Simulation summary

Calculations on a neutral gallium self-interstitial (Gaᵢ) in tetragonal EuGa₄ intermetallic in I4/mmm (Ga-rich limit, 25-atom supercell) with PBEsol yield an energy of formation of 2.87 eV.
Calculations on neutral antisite cadmium on the zinc sublattice (CdZn) (site 2 of 2) in trigonal CdZn₅O₆ (cadmium zinc oxide) in P31m (36-atom host supercell, chemical potentials taken from the elemental phases) with PBEsol+D3(BJ) (remark: doubtful: it includes the strain energy of another functional's geometry) yield an energy of formation of 0.81 eV.
Calculations on a neutral Zr vacancy in Zr4AlAs in P4/mcc (24-atom cell, from the pure elements) with PET-OMAD-S (machine-learned potential) yield an energy of formation of 2.99 eV.
Calculations on the neutral platinum vacancy (VPt) (site 2 of 5) in monoclinic Y₂Pt₈P (yttrium platinum phosphide) in Cm (33-atom host supercell, chemical potentials taken from the elemental phases) with optB88-vdW (remark: doubtful: it includes the strain energy of another functional's geometry) yield an energy of formation of 1.50 eV.
With r²SCAN, we obtain for a neutral selenium self-interstitial (Seᵢ) in orthorhombic Y₄AsSe₃ in Cmmm (32-atom host supercell, chemical potentials taken from the elemental phases) an energy of formation of 1.50 eV.
Calculations on the neutral oxygen vacancy (VO) (next to 2 Fe) in trigonal Ba₃Fe₂PbO₉ (barium iron lead oxide) in P-3m1 (30-atom host supercell, chemical potentials taken from the elemental phases) with PBEsol yield an energy of formation of 1.53 eV.
With r²SCAN, we obtain for neutral antisite gallium on the manganese sublattice (GaMn) in tetragonal TaMnGa₂ intermetallic in P4/mmm (32-atom host supercell, chemical potentials taken from the elemental phases) an energy of formation of 0.26 eV.
Calculations on neutral antisite scandium on the antimony sublattice (ScSb) in tetragonal Ba₂Sc₂Sb₂P in I4/mmm (35-atom host supercell, chemical potentials taken from the elemental phases) with r²SCAN yield an energy of formation of 4.59 eV.
With HSE06, we obtain for neutral antisite silicon on the indium sublattice (SiIn) in hexagonal Nb₄InSiC₂ in P-6m2 (32-atom host supercell, chemical potentials taken from the elemental phases) (remark: doubtful: it includes the strain energy of another functional's geometry) an energy of formation of 0.45 eV.
Calculations on neutral antisite gallium on the platinum sublattice (GaPt) in tetragonal PtNi₂Ga intermetallic in I-4m2 (32-atom host supercell, chemical potentials taken from the elemental phases) with r2SCAN+rVV10 yield an energy of formation of -0.03 eV.
Calculations on a neutral As vacancy (site 2 of 2) in In6PAs2Sb3 in Cm (24-atom cell, from the pure elements) with PBEsol (remark: doubtful: it relaxed to a cell whose proportions differ from the given one's by over 8%) yield an energy of formation of 1.99 eV.
Calculations on a neutral Zr vacancy in ZrTiCu2Si4 in P4mm (32-atom cell, from the pure elements) with r2SCAN+rVV10+SOC (remark: doubtful: it includes the strain energy of another functional's geometry) yield an energy of formation of 4.86 eV.